Al1 As4 Ga5 P2 [C2/m] was studied in SevenNet-l3i5 (machine-learned potential), where its bulk modulus equals 68 GPa.